| Crystal | Space group | System | Functional | Formation energy [eV] |
|---|---|---|---|---|
| Ru4Ir | R-3m | neutral Ir vacancy, 35-atom cell, Ru-rich | MACE-MPA-0 (machine-learned potential) | 2.8 |